α-cristobalite SiO2(101) slab bearing 4.9 single silanols (≡Si-OH) per square nanometer of surface, band of the Si-O stretch of OH bonded to Si (mixed with the bend of OH bonded to Si; motion of the slab's own bonds; the higher in wavenumber of 2 such; one mode per cell) at the reacting site after the step O-Hf(C5H5)(NMe2)2* → O-HfH(C5H5)(NMe2)* + MeN=CH2 (earlier: HfCp(NMe2)3 binds at O-H and loses NMe2 as HNMe2), cell area 1.6 nm²
functional: GGA-PBEsol
remark: the product may have lower forms
mean internuclear distance r of the bonds taking part in the stretch: 1.620 angstrom